r2SCAN meta-GGA run on fluorite-type LaH2 [Fm-3m], neutral H vacancy, 48-atom cell finished: density of states within about 0.4 eV of the Fermi level = 0.335 states/eV per atom
DFT (PBEsol) run on FeCoSi4 [R-3m] finished: density of states within about 0.4 eV of the Fermi level = 0.574 states/eV per atom